Calculations on AgPb4O4Cl [P4/n] with hybrid DFT (HSE06) yield a calculated bandgap of 3.02 eV.
Calculations on Ti₂PbBaO₆ [Amm2] with DD-r2SCANH with spin-orbit coupling yield a difference between the lowest direct and fundamental band gaps (E_dir − Eg) in DD-r2SCANH of 0.00 eV.